Simulation summary

formula & space group & system & functional & remark & result \\
\hline
TlPbCuSiO4 & P21/c & - & r2SCAN+U & - & volume per atom 17.3 A^3/atom \\
tetragonal V$_2$Mn$_2$Pb$_3$SiO$_{12}$ & I4$_1$/acd & - & r2SCAN+U & the magnetic order is undecided & maximum magnetic moment on an individual atom 4.23 μB; magnetization 0.44 T; energy gain of the FM state over the most stable alternative spin configuration 0.0 meV per magnetic atom \\
triclinic AlGaZnCu$_2$Se$_5$ & P1 & - & r2SCAN meta-GGA & - & D$_{calc}$ 5.18 g/cm^3; ΔE vs. competing phases 14 meV/atom; cohesive energy 3.52 eV atom⁻¹ \\
trigonal K$_3$NaTe$_2$O$_6$ & P-3 & - & r2SCAN meta-GGA & - & volume per atom 18.9 A^3/atom \\
cubic magnesium zinc oxide (Mg$_3$ZnO$_4$) & Pm-3m & - & DD-r2SCANH with spin-orbit coupling & - & E$_g$^dir − E$_g$ (DD-r2SCANH) 1.09 eV \\
orthorhombic magnesium zinc oxide (MgZn$_2$O$_3$) & Immm & - & r2SCAN meta-GGA & - & modulus of rigidity 90 GPa; modulus of elasticity in tension 231 GPa \\
Ba2ZnN2 & I4/mmm & (211) surface & r2SCAN meta-GGA & - & surface energy per unit area 0.49 J/m² \\
Sr8Ni7H24 & P-3m1 & - & r2SCAN meta-GGA & - & volume per atom 10.1 A^3/atom \\